Compound, Symmetry, Case, Theory, Result
Cs₄MgCdPb₂, C2/m, -, PBEsol0, calculated smallest direct gap 1.070 eV
C₇H₃F₂N, P2₁/m, at 6 GPa, HSE06+D3, calculated smallest direct gap 4.034 eV; hole mass (harmonic mean over directions) 1.971 m_e